Simulation summary

## LaGdCl3 (C2/m, no. 12)
r2SCAN+rVV10 results
distance to the next valence band of its spin: 0.16 eV

## C22H32MnN12O10 (P-1, no. 2)
r2SCAN+rVV10 results
distance to the next valence band of its spin: 0.17 eV
distance to the valence top of the other spin: 1.64 eV

## Ca7IrN6 (Ibam, no. 72)
r²SCAN results
distance to the next valence band of its spin: 0.00 eV

## CuCdNp2O8 (Cmmm, no. 65)
r²SCAN results
distance to the next valence band of its spin: 0.01 eV

## GdBiO2Br2 (P4mm, no. 99)
r2SCAN+rVV10 results
distance to the next valence band of its spin: 0.00 eV

## Cs2RbPuCl6 (P21/c, no. 14)
r2SCAN+rVV10 results
distance to the next valence band of its spin: 0.00 eV
distance to the valence top of the other spin: 2.71 eV

## Na3Cr3SiS8 (R-3m, no. 166)
r²SCAN results
distance to the next valence band of its spin: 0.00 eV

## Tl3CeBi2S6 (C2/m, no. 12)
r2SCAN+rVV10 results
distance to the next valence band of its spin: 1.13 eV
distance to the valence top of the other spin: 1.11 eV

## TlOsBr6 (C2/c)
r2SCAN+rVV10 results
distance to the next valence band of its spin: 0.00 eV

## KAgUTe3 (Cmcm)
r2SCAN+rVV10 results
distance to the next valence band of its spin: 0.00 eV

## CrTiF6 (P-1, no. 2)
r2SCAN+U results
distance to the next valence band of its spin: 2.14 eV

## AcPdIrO6 (P-31c, no. 163)
r²SCAN results
distance to the next valence band of its spin: 0.38 eV

## Cs2NaPuF6 (Fm-3m, no. 225)
r²SCAN results
distance to the next valence band of its spin: 0.20 eV

## MgTaV2O6 (P1)
r2SCAN+U results
distance to the next valence band of its spin: 0.05 eV

## K3AgNi2F9 (C2/m, no. 12)
r2SCAN+U results
distance to the next valence band of its spin: 0.10 eV

## LaTi(PO4)2 (C2, no. 5)
r2SCAN+U results
distance to the next valence band of its spin: 2.26 eV